Calculated properties

Calculations on Nb$_{3}$Ru (Pm$\bar{3}$n) with r2SCAN meta-GGA yield a (1/ρ)(dρ/dT) at 300 K of 0.37 % per K, a resistivity ρ at T = 77 K of 3.6 μΩ·cm, a 300 K resistivity of a 8 nm line along the most conductive of the three axes of 35 μΩ·cm, a current-weighted MFP at 300 K of 4.3 nm, a τ$_{Drude}$ (300 K) of 7.8 fs and a Wiedemann–Franz electronic thermal conductivity at 300 K of 27 W m-1 K-1.
Calculations on A15 V3Ir (Pm-3n) with PBEsol + spin-orbit coupling yield a (1/ρ)(dρ/dT) at 300 K of 0.40 % per K, a resistivity ρ at T = 77 K of 2.5 μΩ·cm, a 300 K resistivity of a 8 nm line along the most conductive of the three axes of 40 μΩ·cm, a current-weighted MFP at 300 K of 5.4 nm, a τ$_{Drude}$ (300 K) of 13 fs and a Wiedemann–Franz electronic thermal conductivity at 300 K of 28 W m-1 K-1.